According to PBEsol, fergusonite LuNbO4 [C2/c] has a mean distance d_avg of the 8 nearest atoms from the Lu site of 2.304 Å.